First-principles data

crystal; space group; method; bulk modulus [GPa]
CoFe5(PO4)6; R3, No. 146; r2SCAN+U; 155
BaIn2; Imma, No. 74; r²SCAN; 35